With DFT (PBEsol), we obtain for Ir5Co3 [P4/mmm] a magnetic moment of 0.40 μB per atom.
With DFT (r2SCAN), we obtain for MnRu4Ga3 [R-3m] (remark: not the ground state) a formation energy of -0.33 eV per atom.
With DFT (r2SCAN), we obtain for RuNiGaMg [Pmmm] a calculated band gap of 0.00 eV.
With DFT (r2SCAN), we obtain for ordered Sc0.5Al0.5N [P4/mmm] (-2.4% biaxial strain in the (001) plane) a volume of 9.7 Å³ per atom.
Calculations on Zr3Bi [P63/mmc] with PET-OMat-S (machine-learned potential) yield a volume of 23.1 Å³ per atom.
Calculations on Zr3Nb3Ir2 [R32] with DFT (LDA) yield a density of states within about 0.2 eV of the Fermi level of 0.819 states/eV per atom.
Calculations on Cu3Au-type NbIr3 (+3% uniaxial strain along [110], other dimensions held) with PET-MAD-S 1.6 (machine-learned potential) yield an energy relative to the unstrained cell of 21.36 meV/atom and a uniaxial stress, positive in tension of 14.45 GPa.
Calculations on MgZnCuInS4 [I-4] (+4.5% shear strain between [001] and [110]) with DFT (PBEsol) yield an energy relative to the unstrained cell of 4.814 meV/atom and a shear stress of 1.650 GPa.
With DFT (PBEsol), we obtain for NiO2F [C2221] a density of states within about 0.2 eV of the Fermi level of 0.560 states/eV per atom, a shear modulus (Hill average) of 45.06 GPa, a Young's modulus (Hill average) of 117.5 GPa, a Poisson's ratio (Hill average) of 0.304, a longitudinal speed of sound in a polycrystal of 5.735 km/s and a transverse speed of sound in a polycrystal of 3.043 km/s.
Calculations on AlLa2Y [I-4m2] with DFT (PBEsol) (remark: doubtful: the cell is unstable against strain in DFT) yield an elastic constant C11 of 26.90 GPa, an elastic constant C12 of 84.14 GPa, an elastic constant C13 of 24.93 GPa, an elastic constant C33 of 70.90 GPa and an elastic constant C44 of 27.79 GPa.
With r2SCAN+SOC, we obtain for TaNb2Ru6Pt3 [C2/m] a density of states within about 0.4 eV of the Fermi level of 0.690 states/eV per atom and an energy of mixing from NbRu2Pt and TaRu2Pt in the P4/mmm structure of 0.008 meV/atom.
Calculations on CaGeF6 [Fm-3m] (on the lattice of CaTiF6) with hybrid DFT (HSE06) yield a calculated smallest direct gap of 8.462 eV.
With DD-r2SCANH, we obtain for ordered Sc0.5In0.5N [Pmmn] (-3% uniaxial strain along [001], other dimensions held) a calculated band gap of 2.99 eV.
With hybrid DFT (HSE06), we obtain for HfVB4 [Pmma] (2 + 2 superlattice) a density of states within about 0.4 eV of the Fermi level of 0.266 states/eV per atom.
With HSE06+D3, we obtain for Se5S3 [P1] a density of 3.353 g/cm³, a mean distance to the nearest neighbour of 2.164 Å, a lattice constant a of 5.557 Å, a lattice constant b of 7.178 Å, a lattice constant c of 7.162 Å and a mean distance from S to its nearest neighbour of 2.141 Å.
With hybrid DFT (HSE06), we obtain for CdZnSeTe [I212121] (remark: without LO-TO splitting) a highest zone-center phonon of 191 cm⁻¹.
With DFT (LDA), we obtain for double perovskite LiLa2NbO6 a calculated band gap of 3.36 eV.
With LMBJ, we obtain for LuYTl2Te3S [Pm] a hole mass (harmonic mean over directions) of 0.295 m_e.
With DFT (PBEsol), we obtain for Na2LiCe3S6 [C2/m] a magnetic moment of 0.25 μB per atom.
Calculations on ScCu4Sn [F-43m] with hybrid DFT (HSE06) yield a calculated band gap of 0.00 eV.
Calculations on Ba2SrWO6 [R-3] with DFT (PBEsol) yield a lowest optical phonon at the zone centre (negative if imaginary) of 36.26 cm⁻¹.
With DFT (r2SCAN), we obtain for ScIrGa2 [Cmcm] (+1.5% uniaxial strain along [010]) a lowest optical phonon at the zone centre (negative if imaginary) of 64.88 cm⁻¹.
Calculations on Sr2CdI6 [C2/m] with r2SCAN+rVV10 yield a lowest optical phonon at the zone centre (negative if imaginary) of 15.29 cm⁻¹.
With LDA (VWN), we obtain for LuTaAs2 [P63/mmc] a calculated band gap of 0.00 eV.
With hybrid DFT (HSE06), we obtain for BaCu2O2 [I41/amd] a lowest optical phonon at the zone centre (negative if imaginary) of 59.34 cm⁻¹.
With DFT (r2SCAN), we obtain for SnSiO4 [Pnc2] a lowest optical phonon at the zone centre (negative if imaginary) of 147.5 cm⁻¹, a mean electronic relative permittivity of 3.819 and a long-wavelength refractive index (mean over directions) of 1.954.
Calculations on Ga3Al3P4As2 [Pmm2] with AM05 yield a hole mass (harmonic mean over directions) of 0.247 m_e.
With r2SCAN+D3(BJ), we obtain for Sb4Se3 [R-3m] (at 2 GPa) (remark: without LO-TO splitting) a highest zone-center phonon of 203 cm⁻¹.
With SevenNet-0 (machine-learned potential), we obtain for Co2Ni3Ag [P4/mmm] (remark: without LO-TO splitting) a highest zone-center phonon of 266 cm⁻¹.
With GW (G0W0@HSE06), we obtain for YAgOTe [R-3m] a calculated smallest direct gap of 1.211 eV.
Calculations on CdZn2In2O6 [R3m] (+1.5% biaxial strain in the (11-20) plane) with hybrid DFT (HSE06) yield a volume of 13.7 Å³ per atom.
Calculations on RbK3S2 [P-4m2] with DFT (PBEsol) yield an elastic Debye temperature of 211.6 K.